First-principles data

r²SCAN predicts that B on Mg's site next to B on Mg's site in MgO in Fm-3m (charge +2, Ci symmetry, local vibrational mode: the 4th highest of 8, shared by the defect's B and B) has an angle of the motion from a ⟨110⟩ direction (for one of the defect's two B) of 15 degrees.

optB88-vdW//rev-vdW-DF2 predicts that the reaction Si2Cl6* → 2 SiCl3* on Si-terminated CoSi2(111) precovered with 16.1 Si per nm² (1.12 nm² cell) (remark: the same calculation in rev-vdW-DF2 missed its lab check on clean surfaces' barriers; a lower path, on which other bonds change too, may exist; only an estimate, as no saddle converged) has an activation barrier from the adsorbed reactant of 1.40 eV and an energy of the transition state relative to the gas-phase reactant of 0.77 eV.

one-shot HSE06 on r²SCAN+rVV10 orbitals and geometries gives a freestanding HfO2 membrane with (100) faces and 6 cation layers, derived from the polar oIII polymorph (Pca2_1) (polar axis along c, 1 × 2 lateral supercell, bare slab, 1 Si_Hf substitutionals per 51 Å² cell, dopants in the second cation layer) (remark: the same calculation in r2SCAN+rVV10 missed its lab check; the doped film is only metastable; includes the doped film's leaving its phase with the dopants in the middle) a segregation energy from the film's middle (negative if favorable) of 0.306 eV per Si.

LAK on r²SCAN geometries gives an H atom (of a hydroxyl; nearest O at 0.975 and 2.12 Å; its O has In at 2.13 Å (which has 6 O), In at 2.24 Å (6 O)) at interstitial H (charge +1; as a hydroxyl; nearest metals In at 2.6 Å, In at 2.6 Å, In at 2.8 Å, Zn at 2.9 Å and Zn at 3.1 Å) in amorphous In-Zn-O with In:Zn = 1:1 (remark: such values missed their lab check, which had only other elements; a learned potential made the glass) a quadrupole coupling C_Q of ²H of 0.268 MHz and a field-gradient asymmetry η of 0.04.

r²SCAN gives a Ga atom (neighbours O at 1.80, 1.82, 1.85 and 1.93 Å; nearest metal In at 3.00 Å; 3.06 Å from the defect) at interstitial H (charge +1; as a hydroxyl; nearest metals In at 2.5 Å, Ga at 2.5 Å, Ga at 2.7 Å, Ga at 3.1 Å and Ga at 3.1 Å) in amorphous In-Ga oxide (In:Ga = 1:1) (remark: such values missed their lab check; a learned potential made the glass; includes a lasting rearrangement of the glass) a quadrupole coupling C_Q of ⁷¹Ga of 20.3 MHz and a field-gradient asymmetry η of 0.17.

r²SCAN+rVV10 gives the etch step (*Si)SiCl3 + H2O(g) → *SiH + SiCl3(OH)(g) (H2O breaking the last Si-Si back bond; once the site has reacted with 2 Cl2) on chlorine-passivated Si(100)-2×1 surface with one chlorine atom on each dimer atom (in-plane cell area of 1.18 nm²) (remark: this method missed its lab check on barriers; includes the strain of a crowded layer; may include the relief of strain in an etched pit; the saddle covers only part of the step; the saddle may be that of another motion) a reverse barrier (from the adsorbed products) of 3.97 eV.

LC-ωPBE-D3(BJ)/SMD//B3LYP-D4 predicts that aq. H2O2 oxidation of In(OH)2(H2O)-AsH2 (In-As bond, InAs cluster model) (6 additional explicit water molecules, 1 M etchant, stepwise oxidation) (remark: this method missed its lab check; the change with temperature is unreliable; the metal has fewer neighbors than in many solids, so may react far more easily than its film; the metal may hold too few waters; ωB97M-V's barriers on metals are below measured ones) has a log10 of the Eyring rate per bond in s⁻¹ (80 °C, 1 mol/L of etchant) of -9.9.

harmonic transition-state theory on rev-vdW-DF2 gives the reaction Hf(CH3O)(MeCp)2(CH3)* → Hf(MeCp)2(CH3)* + CH3O* on Hf/N-terminated HfN(100) (remark: this method missed its lab check on barriers) a log10 of the forward rate constant in s⁻¹ (200 °C) of 1.3, a log10 of the forward rate constant in s⁻¹ (300 °C) of 3.1, a log10 of the forward rate constant in s⁻¹ (400 °C) of 4.4, a log10 of the backward rate constant in s⁻¹ (300 °C, per site at unit coverages) of 4.8 and a log10 of the reaction probability per collision from the gas (300 °C) of 0.0.

RPBE predicts that Pt diffusion along the coincidence interface of Ru(0001) with Ti-terminated TiN(111) (matched at 16:13 surface cells, rotated by 13.9°, TiN strained by 0.3% and 0.3%) (remark: the same calculation in r2SCAN missed its lab check; an idealized interface) has an activation energy including any defect formation (along [2-1-10]) of 3.74 eV, an activation energy including any defect formation (along [01-10]) of 3.74 eV, an activation energy in the easiest direction minus the bulk's of -0.95 eV and an activation energy in the easiest direction minus the bulk's, plus the segregation energy of -1.57 eV.

optB88-vdW on rev-vdW-DF2 geometries gives an ordered monolayer of the phosphonic acid C18H39O3P (R-PO(OH)2 → RPO3H* + ½ H2, R = octadecyl) on bare Ti(0001) (3.85 molecules per nm², 2 per cell) (remark: this kind of calculation missed its lab check; r2SCAN+rVV10's magnetism here may be an artefact; such changes were mostly too negative; noisy by about 0.05 eV; a packing that reacted further is lower, so the layer may not last; without spin, though the layer may be magnetic) a change in work function on coating of -2.22 eV.

r²SCAN molecular dynamics predicts that a recoiling Si atom in Si2N2O (sinoite structure, axes c < b < a, bonded to 3 N and 1 O, 200-atom cell at 0 K, kicked along [-1 -0.34 0.94], 36° from pointing at a bonded neighbour, on a line that passes 0.9 Å from the N atom 3.8 Å ahead) has a greatest kinetic energy of any other atom (after a recoil of 35.7 eV) of 7.2 eV.

CCSD(T)//ωB97X-D3(BJ) gives gas-phase negative ion formation via e⁻ + CoF(CO)3 → Co(CO)3⁻ + F (remark: not checked against measurements; a large triples correction; a ground state's spin is unsure) a thermochemical threshold energy at 0 K of 2.06 eV.

BEEF-vdW on rev-vdW-DF2 geometries predicts that an ordered monolayer of the alkyne C12H5F17 (R-C≡CH → RCC* + ½ H2, R = 1H,1H,2H,2H-perfluorodecyl) on clean Rh(111) single-crystal surface (remark: not checked against measurements; a small difference, which magnifies errors) has a reaction energy per added molecule (on going from 2.30 to 2.68 per nm², negative if favourable) of -2.9 eV and a reaction energy per added molecule (on going from 2.68 to 3.22 per nm², negative if favourable) of -2.2 eV.

r²SCAN-D4//ωB97X-D3(BJ) predicts that the gas-phase ion-pair formation e⁻ + Si(NMe2)(OMe)3 → Si(OMe)3⁻ + NMe2⁺ (rearranged) + e⁻ (remark: not checked against measurements) has a thermochemical threshold energy at 0 K of 8.76 eV.

ωB97X-D3(BJ) predicts that the reactant complex of the gas-phase silylation MoO2(acac)2 + SiHCl3 → MoO2(SiCl3)(acac) + Hacac (singlet; Hacac: acetylacetone (enol), acac: acetylacetonate) has a Mo-O distance (bond that the reaction breaks) of 2.00 Å, a Mo-O Mayer bond order (bond that the reaction breaks) of 0.96, a H-Si distance (bond that the reaction breaks) of 1.46 Å, a H-Si Mayer bond order (bond that the reaction breaks) of 0.95, a Mo-Si distance (bond that the reaction forms) of 4.34 Å and a Mo-Si Mayer bond order (bond that the reaction forms) of 0.00.

ωB97M-V//ωB97X-D3(BJ) gives the gas-phase dissociation HfEt(NMe2)2⁺ (rearranged) → HfEt(NMe2) + NMe2⁺ (rearranged) (remark: not checked against measurements; the spin-orbit correction may lower a closed shell slightly too much) a dissociation energy at 0 K of 4.26 eV.

r²SCAN+rVV10 predicts that lead-site palladium in B1 lead sulfide has a distance from the Pd atom to its nearest neighbour, S (charge 0) of 2.44 Å, a displacement of the Pd atom from the lattice site (charge 0) of 0.00 Å, a distance from the Pd atom to its nearest neighbour, S (charge -2) of 2.42 Å and a displacement of the Pd atom from the lattice site (charge -2) of 1.46 Å.

r²SCAN on HSE06 geometries gives gallium-site boron complexed with gallium-site calcium in wurtzite gallium nitride in P6_3mc, no. 186 (charge 0, spin 1/2, about Cs symmetry, nucleus: Ga with 4 N at 1.93 to 1.96 Å, 1.96 Å from the atom with the most spin) (remark: the isotropic part lacks core polarization; in a test radical the isotropic part was over 25% off the all-electron value) an isotropic ⁶⁹Ga hyperfine coupling a of -98.0 MHz and an axial ⁶⁹Ga hyperfine coupling b (A∥ = a + 2b) of 2.96 MHz.

PBEsol on HSE06 geometries gives hafnium-site niobium complexed with the oxygen vacancy in monoclinic hafnium oxide in P2_1/c, no. 14 (charge -2, spin 1/2, on the O site with 4 Hf at a mean 2.20 Å, about C1 symmetry, nucleus: Nb with 6 O at 2.08 to 2.36 Å, part of the defect and with the most spin) a net spin on the atom (in its Voronoi cell) of 0.652 electrons.

PBE0-D3(BJ)//ωB97X-D3(BJ) gives BBr2CH2CH3 + Zn(C2H5)2 → BBr(CH2CH3)2 + Zn(C2H5)Br (gas-phase ligand exchange) (remark: not checked against measurements) a reaction enthalpy at 298 K of -120.4 kJ/mol.

RPBE//r²SCAN+rVV10 predicts that the reaction O-H* + AlEt3 → O-AlEt2* + C2H6 (first ligand exchange) on hydroxylated hexagonal La2O3(0001), with 10.0 OH per nm² (1.20 nm² cell) (remark: r2SCAN+rVV10 missed its lab check on barriers) has an activation barrier (from the adsorbed state) of 0.82 eV, a transition-state energy (relative to the separated reactants) of -0.01 eV and a reverse barrier (from the adsorbed products) of 2.15 eV.

r²SCAN+rVV10 gives the reaction SiH2Cl2 → SiH2Cl* + Cl* (dissociative adsorption) on unpassivated Re(0001) surface (surface supercell of 1.05 nm²) (remark: not checked against measurements) an adsorption energy before reaction (negative if bound) of -3.01 eV and a reaction energy (from the separated reactants to the product) of -3.58 eV.

DD-PBE0 on HSE06 geometries predicts that aluminum-site beryllium complexed with aluminum-site silicon in wurtzite aluminum nitride (charge +1, spin 1/2, about Cs symmetry, nucleus: Al with 4 N at 1.89 to 1.90 Å, 2.84 Å from the atom with the most spin) has a quadrupole coupling eQVzz/h of ²⁷Al of 1.28 MHz and a net spin on the atom (in its Voronoi cell) of -0.003 electrons.

DD-PBE0 on r²SCAN geometries predicts that an Co atom inserted into amorphous GeSe (ε_F = E_g/2, referenced to the VBM) (remark: not checked against measurements; a learned potential made the glass; an electronic state is unsure) has a most stable charge state of 0.00 e.